Relaxed structures from a DFT study of Si on C's site at the Si core of the Frank partial of vacancy type in SiC (P63mc)

They can include metastable forms and reference structures, such as a clean host or a free molecule. Learned potentials proposed many of the starting structures, and made any amorphous part.

The defect in the dipole's cell (C359Si361, charge -2), relaxed in r2SCAN:
720
Lattice="15.9459 -19.0004 0.0069 16.0182 19.0004 0.1043 0 0 12.3107" pbc="T T T"
C 21.253 -8.998 0.05
Si 19.475 -8.431 0.045
C 14.197 -6.483 0.045
Si 24.793 -8.056 0.065
C 19.482 -6.546 0.063
Si 15.984 -5.925 0.06
Si 21.238 -5.86 0.067
C 16.03 -4.057 0.089
C 21.251 -3.999 0.081
C 10.71 -3.705 0.061
Si 17.796 -3.433 0.09
Si 12.55 -3.334 0.092
C 17.866 -1.564 0.115
Si 16.13 -0.933 0.132
Si 21.344 -0.895 0.108
Si 19.498 1.548 0.144
C 8.986 2.862 0.115
C 14.285 3.408 0.144
C 19.475 3.423 0.118
Si 10.731 3.742 0.144
Si 21.24 3.983 0.11
Si 16.028 4.052 0.129
C 10.687 5.6 0.109
Si 7.118 5.744 0.064
C 16.007 5.926 0.108
C 21.27 5.853 0.093
Si 12.458 6.368 0.109
Si 17.772 6.564 0.099
C 7.127 7.65 0.063
C 12.469 8.244 0.092
C 17.769 8.458 0.084
Si 10.66 8.673 0.084
Si 15.995 9.068 0.086
C 10.663 10.55 0.068
C 12.689 -1.51 0.169
Si 10.98 -0.87 0.223
C 16.105 0.93 0.152
C 21.197 0.922 0.166
Si 14.378 1.548 0.181
C 11.038 0.918 0.28
Si 9.22 1.022 0.39
Si 6.358 0.229 1.224
C 8 -3.317 1.406
Si 4.46 -2.307 1.425
C 4.501 -0.358 1.353
C 16.797 -16.748 1.485
C 18.624 -14.196 1.525
C 13.236 -14.024 1.516
Si 15.033 -13.48 1.522
Si 20.409 -13.517 1.55
C 15.045 -11.561 1.546
C 9.729 -11.087 1.526
Si 13.287 -10.815 1.541
C 7.946 -8.383 1.505
Si 11.515 -8.142 1.541
C 6.167 -5.674 1.479
Si 7.971 -5.224 1.464
C 2.634 -2.905 1.456
Si 0.822 0.321 1.461
C 6.351 2.284 1.48
Si 2.671 2.88 1.478
C 20.404 -11.588 1.574
Si 18.611 -10.992 1.563
C 18.6 -9.093 1.579
C 13.268 -8.922 1.555
C 23.923 -8.757 1.604
Si 16.832 -8.452 1.575
Si 22.119 -8.305 1.594
C 16.845 -6.565 1.596
C 22.117 -6.44 1.605
C 11.521 -6.26 1.555
Si 18.612 -5.932 1.604
Si 13.341 -5.828 1.586
Si 23.864 -5.708 1.604
C 18.645 -4.063 1.625
C 13.398 -3.98 1.627
C 23.838 -3.891 1.607
Si 15.184 -3.415 1.634
Si 20.397 -3.398 1.624
Si 9.818 -3.011 1.604
Si 25.49 -2.969 1.596
C 29.137 -3.016 1.621
C 20.481 -1.545 1.644
Si 24.213 -1.067 1.6
C 30.962 -0.307 1.599
C 25.181 0.518 1.602
C 27.349 2.59 1.631
Si 29.184 3.036 1.605
Si 8.037 3.305 1.629
C 22.076 3.367 1.646
Si 23.866 3.792 1.611
C 8.029 5.215 1.616
C 23.927 5.653 1.613
C 18.636 5.93 1.641
Si 25.746 6.011 1.622
Si 9.777 6.093 1.641
Si 15.126 6.529 1.645
Si 20.416 6.501 1.632
C 9.797 7.974 1.626
Si 7.982 8.369 1.606
C 15.125 8.414 1.628
C 20.416 8.389 1.619
Si 23.991 8.723 1.617
Si 13.331 8.93 1.628
Si 18.657 9.07 1.621
C 13.324 10.825 1.613
C 18.644 10.971 1.607
Si 11.513 11.282 1.611
Si 22.203 11.413 1.604
Si 16.861 11.624 1.607
C 11.501 13.185 1.605
C 16.846 13.547 1.593
Si 13.234 14.04 1.615
Si 18.641 14.169 1.583
Si 14.983 16.741 1.577
C 15.273 -1.553 1.672
Si 13.549 -0.915 1.704
Si 18.726 -0.931 1.656
C 13.558 0.926 1.733
C 18.654 0.928 1.682
Si 22.149 1.496 1.701
Si 16.937 1.56 1.689
C 11.674 3.319 1.694
C 16.883 3.438 1.669
Si 13.407 3.986 1.681
Si 18.636 4.05 1.658
C 13.369 5.836 1.652
C 9.949 -1.18 1.792
Si 27.049 0.652 1.768
Si 11.823 1.505 1.793
C 8.764 -0.071 2.038
C 7.285 -0.562 2.609
Si 7.182 -2.512 2.901
Si 3.578 0.304 2.931
C 14.047 -16.686 3.03
Si 15.875 -16.096 3.028
Si 8.848 -7.847 3.044
C 8.834 -5.946 3.021
Si 5.315 -4.95 3.011
C 5.349 -3.004 2.973
C 1.747 -0.327 2.981
C 3.593 2.238 3.008
Si 5.406 2.908 3.029
C 15.917 -14.168 3.056
Si 17.714 -13.553 3.067
Si 12.38 -13.286 3.06
C 17.72 -11.634 3.094
C 12.387 -11.37 3.077
Si 15.944 -10.964 3.09
Si 21.265 -10.884 3.122
Si 10.635 -10.563 3.068
C 15.938 -9.069 3.108
C 21.253 -8.998 3.128
C 10.602 -8.669 3.074
Si 14.18 -8.36 3.101
Si 19.475 -8.431 3.124
Si 24.799 -8.042 3.143
C 14.197 -6.483 3.123
C 19.481 -6.546 3.141
C 24.8 -6.174 3.142
Si 15.984 -5.926 3.138
Si 21.237 -5.86 3.146
Si 10.663 -5.569 3.093
Si 26.522 -5.267 3.142
C 10.71 -3.705 3.139
Si 22.989 -3.306 3.147
C 26.49 -3.34 3.138
Si 28.158 -2.339 3.132
C 23.149 -1.422 3.143
Si 29.964 0.358 3.12
Si 24.377 1.292 3.137
C 24.696 3.125 3.146
C 5.385 4.871 3.081
Si 7.118 5.744 3.143
C 7.127 7.65 3.142
C 10.662 10.552 3.149
C 21.305 10.846 3.145
C 15.98 10.969 3.15
Si 19.54 11.582 3.143
C 14.161 13.462 3.149
C 19.532 13.504 3.125
Si 15.934 14.178 3.133
C 15.914 16.108 3.118
Si 17.735 16.747 3.1
C 16.03 -4.057 3.168
C 21.25 -4 3.159
Si 17.796 -3.433 3.169
Si 12.55 -3.334 3.17
C 17.867 -1.564 3.195
C 12.689 -1.51 3.247
Si 16.131 -0.933 3.212
Si 21.348 -0.895 3.182
C 28.078 -0.256 3.177
C 16.106 0.93 3.235
C 21.215 0.92 3.234
Si 19.511 1.544 3.218
C 8.986 2.862 3.193
C 14.286 3.407 3.223
C 19.479 3.421 3.197
Si 26.523 3.364 3.162
Si 10.731 3.742 3.223
Si 21.246 3.975 3.187
Si 16.028 4.052 3.208
C 26.599 5.281 3.166
C 10.687 5.6 3.188
C 21.271 5.849 3.173
C 16.007 5.926 3.187
Si 23.071 6.327 3.155
Si 12.457 6.369 3.188
Si 17.771 6.564 3.178
C 12.467 8.245 3.17
C 23.074 8.209 3.155
C 17.769 8.458 3.163
Si 10.659 8.675 3.164
Si 21.321 8.952 3.156
Si 15.995 9.068 3.164
Si 14.181 11.534 3.153
Si 10.98 -0.87 3.301
Si 14.379 1.548 3.262
C 11.038 0.918 3.358
Si 9.22 1.021 3.467
Si 6.358 0.229 4.303
C 4.503 -0.358 4.433
Si 7.972 -5.224 4.542
C 8 -3.317 4.484
C 2.635 -2.906 4.534
Si 4.461 -2.308 4.503
Si 0.795 0.321 4.524
C 16.788 -16.752 4.561
C 18.62 -14.199 4.602
C 13.237 -14.026 4.593
Si 15.032 -13.484 4.6
Si 20.407 -13.518 4.627
C 15.045 -11.563 4.624
C 9.729 -11.081 4.606
Si 18.609 -10.994 4.64
Si 13.288 -10.814 4.619
C 13.268 -8.921 4.633
C 7.946 -8.381 4.583
Si 11.515 -8.141 4.618
C 11.521 -6.259 4.633
C 6.168 -5.674 4.557
C 25.298 0.473 4.628
C 6.351 2.284 4.558
Si 2.665 2.877 4.555
C 20.402 -11.589 4.652
C 18.599 -9.095 4.656
C 23.925 -8.751 4.68
Si 16.831 -8.453 4.653
Si 22.119 -8.303 4.672
C 16.845 -6.565 4.674
C 22.119 -6.438 4.682
Si 18.612 -5.932 4.682
Si 13.341 -5.828 4.664
Si 23.868 -5.705 4.681
C 18.646 -4.063 4.703
C 13.398 -3.98 4.705
C 23.844 -3.89 4.683
Si 15.184 -3.415 4.711
Si 20.399 -3.397 4.702
Si 9.819 -3.011 4.681
Si 25.489 -2.956 4.679
C 29.117 -2.941 4.671
C 20.486 -1.543 4.722
Si 24.224 -1.063 4.671
Si 18.732 -0.932 4.734
C 30.909 -0.307 4.651
Si 27.193 0.531 4.682
C 27.37 2.541 4.681
Si 29.184 3.032 4.679
Si 8.037 3.305 4.707
C 16.886 3.437 4.747
C 22.092 3.356 4.723
Si 23.875 3.805 4.688
Si 18.639 4.048 4.735
C 8.029 5.215 4.693
C 23.929 5.662 4.694
C 13.369 5.836 4.73
C 18.637 5.929 4.718
Si 25.749 6.019 4.702
Si 9.776 6.093 4.719
Si 15.125 6.531 4.723
Si 20.416 6.5 4.709
C 9.796 7.975 4.704
Si 7.982 8.373 4.683
C 15.122 8.417 4.706
C 20.416 8.389 4.697
Si 23.991 8.726 4.694
Si 13.328 8.933 4.706
Si 18.657 9.071 4.698
C 13.319 10.83 4.691
C 18.644 10.972 4.685
Si 11.511 11.297 4.684
Si 22.204 11.414 4.682
Si 16.861 11.626 4.685
C 11.498 13.21 4.677
C 16.848 13.548 4.672
Si 13.221 14.082 4.674
Si 18.643 14.169 4.662
Si 14.976 16.753 4.654
C 15.273 -1.553 4.751
Si 13.549 -0.915 4.782
C 13.558 0.925 4.812
C 18.669 0.928 4.761
Si 22.208 1.485 4.758
Si 16.946 1.559 4.768
C 11.674 3.318 4.772
Si 13.407 3.986 4.759
C 9.949 -1.18 4.87
Si 11.823 1.504 4.871
C 8.764 -0.071 5.116
C 7.286 -0.562 5.686
Si 7.183 -2.512 5.979
C 1.728 -0.327 6.049
Si 3.57 0.304 6.004
C 14.047 -16.688 6.107
Si 15.873 -16.098 6.107
C 15.917 -14.169 6.135
Si 17.713 -13.555 6.145
Si 12.381 -13.287 6.136
Si 10.637 -10.559 6.145
Si 8.848 -7.846 6.122
C 8.834 -5.946 6.098
Si 5.316 -4.95 6.089
C 5.35 -3.005 6.05
Si 24.466 1.272 6.137
C 3.59 2.237 6.084
Si 5.405 2.907 6.106
C 17.719 -11.635 6.172
C 12.387 -11.37 6.154
Si 15.944 -10.965 6.167
Si 21.265 -10.884 6.199
C 15.937 -9.069 6.185
C 21.253 -8.998 6.205
C 10.603 -8.666 6.152
Si 14.18 -8.36 6.178
Si 19.475 -8.431 6.201
Si 24.799 -8.039 6.22
C 14.197 -6.483 6.201
C 19.482 -6.546 6.218
C 24.802 -6.172 6.22
Si 15.984 -5.926 6.215
Si 21.238 -5.86 6.223
Si 10.663 -5.569 6.171
Si 26.522 -5.258 6.221
C 16.03 -4.057 6.245
C 21.253 -4 6.236
C 10.71 -3.706 6.217
Si 17.797 -3.433 6.246
Si 12.55 -3.335 6.248
Si 22.993 -3.307 6.223
C 26.493 -3.332 6.219
Si 28.163 -2.327 6.208
C 23.154 -1.423 6.218
C 28.089 -0.269 6.191
Si 29.966 0.352 6.193
C 24.71 3.118 6.212
Si 26.539 3.338 6.218
C 5.384 4.87 6.158
C 26.605 5.271 6.234
Si 7.117 5.745 6.22
C 21.273 5.846 6.247
Si 23.069 6.333 6.231
C 7.127 7.651 6.219
C 12.466 8.245 6.247
C 23.073 8.212 6.232
C 17.767 8.46 6.24
Si 10.659 8.678 6.24
Si 21.32 8.953 6.233
Si 15.992 9.071 6.241
C 10.663 10.558 6.223
C 21.305 10.847 6.222
C 15.976 10.975 6.226
Si 14.176 11.546 6.224
Si 19.541 11.582 6.22
C 14.152 13.486 6.213
C 19.533 13.503 6.202
Si 15.932 14.183 6.207
C 15.91 16.112 6.192
Si 17.731 16.748 6.175
C 17.868 -1.564 6.272
C 12.688 -1.51 6.324
Si 16.132 -0.934 6.289
Si 21.356 -0.897 6.261
C 16.11 0.929 6.311
C 21.259 0.922 6.308
Si 14.382 1.548 6.338
Si 19.535 1.542 6.294
C 8.986 2.862 6.27
C 14.287 3.407 6.3
C 19.485 3.419 6.273
Si 10.731 3.742 6.3
Si 21.251 3.971 6.26
Si 16.029 4.052 6.284
C 10.687 5.6 6.265
C 16.007 5.926 6.263
Si 12.456 6.369 6.265
Si 17.771 6.565 6.255
Si 10.98 -0.87 6.378
C 11.038 0.917 6.435
Si 9.22 1.021 6.545
Si 6.359 0.228 7.378
C 4.503 -0.358 7.504
C 16.788 -16.753 7.639
C 6.167 -5.674 7.635
Si 7.972 -5.224 7.62
C 8 -3.318 7.562
C 2.635 -2.906 7.608
Si 4.461 -2.308 7.578
Si 0.796 0.321 7.599
C 6.351 2.284 7.635
Si 2.665 2.877 7.632
C 18.62 -14.199 7.68
C 13.237 -14.026 7.671
Si 15.032 -13.484 7.678
Si 20.407 -13.518 7.704
C 15.045 -11.563 7.702
C 20.402 -11.589 7.729
C 9.729 -11.081 7.679
Si 18.609 -10.994 7.717
Si 13.288 -10.814 7.696
C 18.599 -9.095 7.734
C 13.268 -8.921 7.711
Si 16.831 -8.453 7.73
C 7.946 -8.381 7.661
Si 22.119 -8.304 7.749
Si 11.515 -8.141 7.697
C 11.521 -6.259 7.711
Si 13.341 -5.828 7.742
C 29.117 -2.941 7.747
Si 24.226 -1.071 7.743
C 30.908 -0.307 7.727
C 25.298 0.469 7.678
Si 27.197 0.532 7.693
C 27.37 2.541 7.747
C 16.848 13.548 7.745
Si 13.221 14.081 7.749
Si 18.643 14.169 7.737
Si 14.976 16.753 7.732
C 23.925 -8.751 7.757
C 16.845 -6.565 7.751
C 22.119 -6.439 7.76
Si 18.613 -5.932 7.759
Si 23.868 -5.706 7.759
C 18.646 -4.063 7.78
C 13.398 -3.98 7.782
C 23.845 -3.892 7.761
Si 15.184 -3.415 7.789
Si 20.4 -3.397 7.779
Si 9.818 -3.011 7.759
Si 25.491 -2.96 7.761
C 15.273 -1.553 7.827
C 20.488 -1.542 7.799
Si 18.733 -0.932 7.81
C 18.678 0.929 7.834
Si 16.951 1.559 7.842
Si 29.184 3.032 7.754
Si 8.037 3.305 7.783
C 11.674 3.319 7.849
C 16.888 3.437 7.823
C 22.091 3.36 7.801
Si 23.875 3.808 7.75
Si 13.407 3.986 7.835
Si 18.641 4.048 7.81
C 8.029 5.215 7.77
C 23.929 5.663 7.762
C 13.369 5.836 7.807
C 18.637 5.928 7.794
Si 25.749 6.02 7.769
Si 9.776 6.093 7.795
Si 15.125 6.531 7.8
Si 20.416 6.499 7.784
C 9.796 7.975 7.78
Si 7.982 8.373 7.76
C 15.122 8.416 7.783
C 20.416 8.388 7.773
Si 23.991 8.727 7.771
Si 13.328 8.933 7.781
Si 18.657 9.07 7.775
C 13.318 10.83 7.763
C 18.644 10.971 7.761
Si 11.51 11.296 7.76
Si 22.203 11.414 7.759
Si 16.862 11.626 7.761
C 11.497 13.21 7.752
C 9.949 -1.18 7.947
Si 13.549 -0.915 7.859
C 13.557 0.925 7.888
Si 11.823 1.505 7.948
Si 22.195 1.494 7.875
C 8.763 -0.071 8.194
C 7.284 -0.562 8.764
C 5.349 -3.005 9.127
Si 7.182 -2.512 9.056
C 1.747 -0.327 9.116
Si 3.578 0.304 9.076
Si 24.415 1.294 9.137
C 14.047 -16.686 9.185
Si 15.875 -16.096 9.186
C 15.917 -14.168 9.213
Si 17.714 -13.554 9.223
Si 12.38 -13.285 9.212
C 12.387 -11.37 9.232
Si 15.944 -10.964 9.245
Si 10.635 -10.562 9.223
C 10.602 -8.669 9.23
Si 8.848 -7.847 9.2
C 8.834 -5.946 9.177
Si 10.663 -5.569 9.249
Si 5.315 -4.95 9.166
C 28.075 -0.254 9.208
C 3.594 2.238 9.16
Si 5.406 2.908 9.183
C 5.385 4.87 9.235
Si 17.736 16.747 9.25
C 17.72 -11.634 9.25
Si 21.265 -10.884 9.276
C 15.938 -9.069 9.263
C 21.253 -8.998 9.282
Si 14.18 -8.36 9.256
Si 19.475 -8.431 9.278
Si 24.799 -8.043 9.298
C 14.197 -6.483 9.279
C 19.481 -6.546 9.296
C 24.8 -6.175 9.299
Si 15.984 -5.926 9.293
Si 21.237 -5.861 9.3
Si 26.522 -5.268 9.301
C 16.03 -4.057 9.322
C 21.251 -4 9.313
C 10.71 -3.705 9.295
Si 17.797 -3.433 9.323
Si 12.55 -3.335 9.325
Si 22.991 -3.309 9.299
C 26.49 -3.341 9.301
Si 28.158 -2.341 9.285
C 17.868 -1.564 9.347
C 23.151 -1.426 9.293
Si 21.353 -0.898 9.342
Si 29.965 0.359 9.267
C 8.986 2.862 9.347
C 24.694 3.124 9.277
Si 26.526 3.367 9.275
Si 21.247 3.977 9.339
C 26.598 5.283 9.302
C 10.687 5.6 9.342
Si 7.118 5.744 9.296
C 21.272 5.849 9.324
C 16.007 5.926 9.34
Si 23.072 6.328 9.308
Si 12.457 6.369 9.342
Si 17.772 6.564 9.332
C 7.127 7.65 9.295
C 12.467 8.245 9.324
C 23.075 8.209 9.309
C 17.769 8.458 9.317
Si 10.659 8.675 9.316
Si 21.321 8.952 9.31
Si 15.995 9.068 9.318
C 10.662 10.552 9.298
C 21.305 10.846 9.3
C 15.98 10.969 9.302
Si 14.181 11.533 9.295
Si 19.54 11.582 9.298
C 14.162 13.461 9.275
C 19.532 13.504 9.28
Si 15.934 14.177 9.28
C 15.914 16.107 9.266
C 12.688 -1.51 9.401
Si 16.132 -0.933 9.365
C 16.108 0.929 9.383
C 21.242 0.923 9.399
Si 14.381 1.548 9.413
Si 19.523 1.545 9.378
C 14.286 3.407 9.377
C 19.482 3.421 9.351
Si 10.731 3.742 9.377
Si 16.029 4.052 9.36
Si 10.979 -0.87 9.456
C 11.037 0.917 9.512
Si 9.22 1.021 9.622
Si 6.357 0.229 10.457
C 8 -3.317 10.64
C 4.501 -0.358 10.584
Si 27.047 0.651 10.61
C 16.797 -16.748 10.715
C 13.236 -14.024 10.748
C 7.946 -8.383 10.738
C 6.167 -5.674 10.713
Si 7.971 -5.224 10.697
C 2.634 -2.905 10.687
Si 4.46 -2.307 10.656
Si 0.824 0.321 10.661
C 25.173 0.518 10.709
C 6.351 2.284 10.713
Si 2.671 2.88 10.709
C 18.624 -14.196 10.757
Si 15.033 -13.48 10.756
Si 20.409 -13.517 10.781
C 15.045 -11.561 10.779
C 20.404 -11.588 10.806
C 9.729 -11.087 10.759
Si 18.611 -10.991 10.795
Si 13.287 -10.815 10.775
C 18.6 -9.093 10.811
C 13.268 -8.922 10.789
C 23.923 -8.757 10.833
Si 16.832 -8.452 10.807
Si 22.119 -8.305 10.826
Si 11.515 -8.142 10.774
C 16.845 -6.565 10.829
C 22.117 -6.44 10.837
C 11.521 -6.26 10.789
Si 18.612 -5.932 10.837
Si 13.341 -5.828 10.819
Si 23.864 -5.708 10.837
C 23.839 -3.891 10.84
Si 9.818 -3.011 10.837
Si 25.493 -2.972 10.846
C 29.137 -3.016 10.797
Si 24.214 -1.073 10.818
C 30.965 -0.308 10.776
C 27.348 2.589 10.798
Si 29.184 3.036 10.828
Si 23.868 3.793 10.834
C 8.029 5.215 10.848
C 23.928 5.653 10.842
Si 7.982 8.369 10.836
Si 23.991 8.724 10.849
C 13.324 10.825 10.841
C 18.644 10.971 10.839
Si 11.513 11.281 10.834
Si 22.203 11.413 10.837
Si 16.861 11.624 10.839
C 11.501 13.185 10.825
C 16.846 13.547 10.824
Si 13.235 14.039 10.807
Si 18.641 14.169 10.815
Si 14.984 16.74 10.808
C 18.645 -4.063 10.858
C 13.398 -3.98 10.86
Si 15.184 -3.415 10.866
Si 20.398 -3.398 10.857
C 15.273 -1.553 10.904
C 20.483 -1.543 10.877
Si 13.549 -0.915 10.937
Si 18.728 -0.931 10.887
C 18.661 0.929 10.91
Si 16.941 1.56 10.918
Si 8.037 3.305 10.861
C 11.674 3.319 10.927
C 16.884 3.438 10.9
C 22.078 3.366 10.883
Si 13.407 3.986 10.913
Si 18.637 4.05 10.888
C 13.369 5.836 10.884
C 18.637 5.93 10.872
Si 25.747 6.012 10.851
Si 9.777 6.093 10.873
Si 15.126 6.529 10.877
Si 20.416 6.501 10.863
C 9.797 7.974 10.858
C 15.125 8.414 10.861
C 20.416 8.389 10.851
Si 13.331 8.93 10.86
Si 18.657 9.07 10.853
C 9.949 -1.18 11.025
C 13.558 0.926 10.964
Si 11.823 1.505 11.025
Si 22.146 1.501 10.981
C 8.763 -0.071 11.271
C 7.284 -0.562 11.842
Si 7.182 -2.511 12.134
Si 5.314 -4.95 12.244
C 5.349 -3.004 12.205
C 1.738 -0.326 12.204
Si 3.575 0.304 12.159
C 3.594 2.238 12.239
C 14.081 -16.643 12.262
Si 15.895 -16.07 12.262
C 15.929 -14.152 12.29
Si 17.721 -13.545 12.3
Si 12.378 -13.29 12.292
C 17.723 -11.628 12.328
C 12.386 -11.373 12.31
Si 15.945 -10.964 12.323
Si 10.635 -10.564 12.301
C 15.938 -9.068 12.34
C 10.602 -8.67 12.307
Si 14.18 -8.36 12.334
Si 8.848 -7.848 12.277
C 8.834 -5.947 12.254
Si 10.662 -5.569 12.327
Si 27.999 -0.338 12.346
Si 30.146 0.413 12.345
Si 24.383 1.287 12.299
Si 5.407 2.908 12.262
C 5.386 4.871 12.313
C 15.914 16.106 12.348
Si 17.735 16.748 12.33
Si 21.266 -10.884 12.354
C 24.789 -6.197 12.376
Si 26.505 -5.329 12.377
C 26.46 -3.453 12.376
Si 22.989 -3.303 12.379
Si 28.157 -2.604 12.366
C 23.147 -1.412 12.374
C 24.689 3.114 12.368
Si 26.519 3.34 12.375
C 26.599 5.267 12.389
Si 23.071 6.325 12.387
C 23.075 8.207 12.387
Si 21.321 8.951 12.388
C 21.305 10.846 12.378
C 15.979 10.97 12.381
Si 14.179 11.534 12.38
Si 19.54 11.581 12.376
C 14.155 13.468 12.368
C 19.531 13.503 12.358
Si 15.932 14.176 12.362
